DFT results

| compound | system | theory | remark | result |
|---|---|---|---|---|
| reaction Ni(EtCp)* → Ni* + (EtCp)* on Al/Ni-terminated NiAl(110) | - | rev-vdW-DF2 | this method puts whole depositions too far uphill | reaction energy (each species adsorbed separately) 1.46 eV |
| the reaction Ru(C2H4)* → Ru* + C2H4* on Ru(10-15) | - | rev-vdW-DF2 | this method puts whole depositions too far uphill | reaction energy (each species adsorbed separately) -0.06 eV |
| Cu2O(100) with 5.6 bridging OH per nm² (a model of copper's native oxide) | reaction [C6H6N]* + MoCl5 → Cl* + [C6H6N]MoCl4 at a full inhibitor layer of aniline (bound by aniline + OH* → C6H6N* + H2O; 4.2 per nm²), 1.43 nm² cell | r²SCAN+rVV10 | not checked against measurements; a surface atom is drawn up, over an unknown barrier; in the adsorbed product the ligand only bridges to the surface; other bonds change too | reaction energy (from the separated reactants to the adsorbed products) 0.11 eV |
| the reaction RuCl4* → RuCl3* + Cl* on Ru/Si-terminated CsCl-type RuSi(110) | - | RPBE//rev-vdW-DF2 | this method puts whole depositions too far uphill | reaction energy (each species adsorbed separately) -0.29 eV |
| reaction Ir(MeCp)(cod)* + O* → Ir(cyclo[C(CH2)CHCHCHCH])(cod)* + OH* on Ir(111) | cod: 1,5-cyclooctadiene | optB88-vdW//rev-vdW-DF2 | this method puts whole depositions too far uphill | reaction energy (each species adsorbed separately) -2.42 eV |
| amorphous SiO2 surface with an OH density of 4.1 nm⁻² | reaction benzaldehyde → C7H6O* (in which the surface's O-Si bond parts), supercell area of 1.45 nm² | ωB97M-V//r²SCAN+rVV10 | not checked against measurements; one patch of a glass that a learned potential made; the slab has a lower form | reaction energy (from the separated reactants to the adsorbed products) -1.48 eV |
| CNH2* → CNH* + H* on Mo(321) | - | RPBE//rev-vdW-DF2 | not checked against measurements | reaction energy (each species adsorbed separately) -0.71 eV |
| bare W(110) | reaction [C2H3O2]* + Mo(PhEt)2 → [C2H3O2]Mo(PhEt)* + PhEt (Mo(PhEt)2 = bis(ethylbenzene)molybdenum) at a full inhibitor layer of acetic acid (bound by AcOH → C2H3O2* + ½ H2; 7.4 per nm²), 1.48 nm² cell | optB88-vdW//r²SCAN+rVV10 | not checked against measurements | reaction energy (from the separated reactants to the adsorbed products) 1.01 eV; reaction energy (from the separated reactants to the separated products) 1.22 eV |
| clean silicon (001) surface with a 2×1 reconstruction | reaction Si3H8(g) → Si3H7* + H* (dissociative adsorption) at neighbouring atoms of two dimers in one row (bare Si and bare Si), surface supercell of 2.36 nm² | r²SCAN+rVV10 | not checked against measurements; other bonds change too | reaction energy (from the separated reactants to the product) -3.84 eV |
| amorphous Si3N4 with 4.3 NH2 and 4.3 NH per nm² | reaction CHO2* + H* → HCOOH at a full inhibitor layer of HCOOH (bound by HCOOH + NH2* → CHO2* + NH3; 4.3 per nm²), 1.16 nm² cell | optB88-vdW//r²SCAN+rVV10 | r2SCAN+rVV10 missed its lab check on layers' densities and losses; its edge-sharing tetrahedra may be unusually reactive; one patch of a glass that a learned potential made; the slab has a lower form | reaction energy (to the separated products) 4.65 eV |
| clean AlAs (110) facet | reaction In(CH3)3(g) → In(CH3)2* + CH3* (dissociative adsorption; In(CH3)2 goes to the As atom and CH3 to the Al atom) at two bonded surface atoms (bare Al and bare As), surface supercell of 1.36 nm² | r²SCAN+rVV10 | not checked against measurements | reaction energy (from the separated reactants to the product) -2.07 eV |
| reaction SiH2Cl2* → SiH2Cl* + Cl* on Si-terminated CoSi2(111) precovered with 6.3 CH2CHCH2 per nm² | A = 1.12 nm² | r²SCAN+rVV10//rev-vdW-DF2 | not checked against measurements; the surface itself rearranges; the layer rearranges into a higher form than its reference, and a lower one may exist; the search may have missed a lower arrangement of the layer | reaction energy (each species adsorbed separately) 0.86 eV |
| bond-breaking step that turns adsorbed Al(CH3)Cl into adsorbed Al(CH3) plus chlorine adatom on Al/Ir-terminated IrAl(110) | - | RPBE//rev-vdW-DF2 | this method puts whole depositions too far uphill | reaction energy (each species adsorbed separately) 0.16 eV |
| amorphous Al2O3 surface with an OH density of 7.2 nm⁻² | reaction O-[C4H12NSi]* + MoCp2H2 → O-MoH(C5H5)2* + [C4H12NSi]H (MoCp2H2 = bis(cyclopentadienyl)dihydridomolybdenum) at a full inhibitor layer of bis(dimethylamino)dimethylsilane (bound by SiMe2(NMe2)2 + H* → SiC4H12N* + C2H7N; 1.8 per nm²), supercell area of 1.11 nm² | optB88-vdW//r²SCAN+rVV10 | not checked against measurements; one patch of a glass that a learned potential made; the separated products may be too high; the slab has a lower form | reaction energy (from the separated reactants to the separated products) 1.87 eV |
| methylated silica glass (SiCOH) with equal numbers of methyl groups and Si atoms (simulation cell Si22C22O33H66) | reaction Si-O + HF → Si-F + H-O of one molecule with one Si-O bond, one site picked for a low-lying TS, d(Si–O) = 1.64 Å, ∠Si–O–Si = 137°, attacked Si bound to 2 O + 2 C, leaving O to 2 Si | r²SCAN on r²SCAN+rVV10 geometries | the same calculation in r2SCAN+rVV10 missed its lab check on reaction energies; the glass is a bond-switching model | reaction energy (from the free gas and the empty glass, negative if favourable) -0.17 eV |
| the reaction MoO2(NH2)Br* → MoO2(NH)Br* + H* on Mo/N-terminated β-Mo2N(001) | - | r²SCAN+rVV10//rev-vdW-DF2 | this method puts whole depositions too far uphill; the program warned about an electronic state | reaction energy (each species adsorbed separately) 0.44 eV |
| a-Hf2Si2O5N2 | reaction Si-O + H2O → Si-OH + H-O of one molecule with one Si-O bond, at one reaction site screened for a low transition-state energy, with a 1.64 Å bond, first shell of attacked Si: 3 O and 1 N, of leaving O: 1 Si and 2 Hf at 90° and 138° from that bond | PBE0-D3(BJ) on r²SCAN+rVV10 geometries | the same calculation in r2SCAN+rVV10 missed its lab check on reaction energies; a learned potential made the glass; other bonds change too; the search is unsure in glasses with a metal; the attacked bond doesn't fully break | reaction energy (from the free gas and the empty glass, negative if favourable) -0.37 eV |
| the reaction Ti(C6H6)* → Ti(cyclo[CCHCHCHCHCH])* + H* on Si-terminated C54-TiSi2(111) | - | rev-vdW-DF2 | this method puts whole depositions too far uphill | reaction energy (each species adsorbed separately) 0.49 eV |
| the reaction CH2CHCCH* → CH2CHCC* + H* on Al/Rh-terminated RhAl(110) | - | r²SCAN+rVV10//rev-vdW-DF2 | not checked against measurements | reaction energy (each species adsorbed separately) 0.43 eV |
| CC(O)CHC(C)O* → CC(O)CHCO* + C* on Rh(211) | - | rev-vdW-DF2 | not checked against measurements | reaction energy (each species adsorbed separately) -0.02 eV |
| *C2H2 → *CHC + *H on NbSi2(10-12) (Si-terminated) | - | optB88-vdW//rev-vdW-DF2 | not checked against measurements | reaction energy (each species adsorbed separately) -0.15 eV |
| amorphous Ta2O5 surface with an OH density of 4.7 nm⁻² | reaction MoCl5 → MoCl4* + Cl* at a full inhibitor layer of acetylacetone (enol) (bound by Hacac + OH* → C5H7O2* + H2O; 3.1 per nm²), less one molecule per cell,, supercell area of 1.27 nm² | HSE06-D3(BJ)//r²SCAN+rVV10 | not checked against measurements; a product has no bond to the surface, and might desorb; one patch of a glass that a learned potential made; other bonds change too; the reference layer relaxed to a lower form; the slab has a lower form | reaction energy (from the separated reactants to the adsorbed products) -2.39 eV |
| *AlCl2F → *AlClF + *Cl on Al3Ti(110) (Al-terminated) | - | optB88-vdW//rev-vdW-DF2 | this method puts whole depositions too far uphill | reaction energy (each species adsorbed separately) 0.30 eV |
| clean TiN(100) | reaction Si(nPr)Cl3 → Si(nPr)Cl2* + Cl* (Si(nPr)Cl3 = trichloro(propyl)silane), supercell area of 1.16 nm² | RPBE//r²SCAN+rVV10 | not checked against measurements | reaction energy (from the separated reactants to the adsorbed products) -0.11 eV |
| the reaction cyclo[CH2CHCHCH2CHCHCHCH]* + O* → cyclo[CH2CHCHCHCHCHCHCH]* + OH* on Cu(111) | - | rev-vdW-DF2 | not checked against measurements | reaction energy (each species adsorbed separately) -0.73 eV |